Simulation summary

Formula & System & Theory & Remark & In 1s BE shift (initial state only) vs. mean In BE of the defect-free film [eV] & Change in the atom's initial-state In 1s binding energy on introducing the defect [eV] \\
\hline
amorphous ternary oxide containing indium and gallium in a mole ratio of 1 to 1 & In atom (with a share of the trapped electrons; neighbours O at 2.08, 2.10, 2.12 and 2.19 Å; nearest metal In at 3.00 Å; 1.97 Å from the defect) at an O vacancy (charge 0; the missing O was bonded to 3 In and 1 Ga; nearest metals In at 1.6 Å, In at 2.0 Å, Ga at 2.4 Å, In at 2.4 Å and In at 3.7 Å) & r2SCAN & not checked against measurements; a learned potential made the glass; with the core hole its sign may differ & 0.39 & 0.30 \\